Computed values

Task: estimate the DFT (r2SCAN) result for an O atom (bonded to 1 In, 1 Ga and 1 Zn; 3.60 Å from the defect) at interstitial H (charge -1; as a hydroxyl; nearest metals Zn at 2.6 Å, In at 2.8 Å, In at 2.8 Å, Zn at 2.9 Å and Zn at 3.1 Å) in low-density amorphous InGaZnO4 (4.75 g/cm³) (remark: such values missed their lab check; a learned potential made the glass; it may ionize in a larger cell; metals trap two of the electrons, and in HSE06 such forms are almost never as stable as charge +1; the sign means little, as η is near 1).
Answer: C_Q(¹⁷O) -4.73 MHz and η_Q 0.96